crystal, symmetry, method, calculated E_gap [eV], expt.
Bi5CuS8, C2, r2SCAN+rVV10, 0.23, -
La4RhSi5O18, P1, r2SCAN, 1.13, -
CrO3, Ama2, TASK, 2.68, optical gap 2.0 eV (crystalline)
scheelite-type yttrium orthovanadate, -, DD-RSH-CAM with spin-orbit coupling, 5.71, "YVO4 (I41/amd): band gap 3.7 eV (phosphor host, Eu activated)"